DFT results

| crystal | symmetry | functional | computed band gap in the photodiode [eV] |
|---|---|---|---|
| ilmenite-type cadmium metastannate | - | HSE06, with r2SCAN's spin-orbit correction | 2.79 |
| 27R-silicon carbide | R3m | HSE06, without spin-orbit coupling | 2.92 |